Simulation summary

Crystal & Method & C-H distance in the transition state (breaking bond) [Å] & H-O distance in the transition state (forming bond) [Å] & Magnitude of the transition state's imaginary frequency (rigid slab) [cm-1] & Net Bader charge on the adsorbate in the transition state [e] & Zero-point correction to the forward barrier [eV] \\
\hline
the reaction CHCHCCHCHC* + O* → CCHCHCCHC* + OH* on Ru(10-11) & rev-vdW-DF2 & 1.38 & 1.33 & 1594 & -1.93 & -0.13 \\
the reaction cyclo[C(CH2CH3)(O)CHCCHCH]* + O* → cyclo[C(CH2CH3)(O)CCCHCH]* + OH* on Rh(211) & rev-vdW-DF2 & 1.42 & 1.29 & 1661 & -1.37 & -0.14 \\
the reaction C2H5* + O* → C2H4* + OH* on Mo(111) & rev-vdW-DF2 & 1.48 & 1.24 & 1365 & -1.40 & -0.13 \\